Calculations on the gas-phase dissociative electron attachment e⁻ + Co(EtCp)(OH) → Co(EtCp)⁻ + OH with r2SCAN-D4//ωB97X-D3(BJ) (remark: not checked against measurements) yield a thermochemical threshold energy at 0 K of 3.29 eV. Calculations on the gas-phase dissociative ionization e⁻ + Mg(iPr)2 → Mg(iPr) + iPr⁺ + 2 e⁻ with B2GP-PLYP-D3(BJ)//ωB97X-D3(BJ) (remark: not checked against measurements) yield a thermochemical threshold energy at 0 K of 9.33 eV. With ωB97M-V//ωB97X-D3(BJ), we obtain for the gas-phase dissociative ionization e⁻ + Hf(SiCl3)(NMe2)3 → Hf(SiCl3)(NMe2)2⁺ (rearranged) + NMe2 + 2 e⁻ (remark: not checked against measurements) a thermochemical threshold energy at 0 K of 9.52 eV. Calculations on the gas-phase dissociative ionization e⁻ + CrO2H(NMe2) → CrO2H⁺ (rearranged) + NMe2 + 2 e⁻ with PBE0-D3(BJ)//ωB97X-D3(BJ) (remark: not checked against measurements; the double hybrid and the other functionals disagree) yield a thermochemical threshold energy at 0 K of 10.22 eV.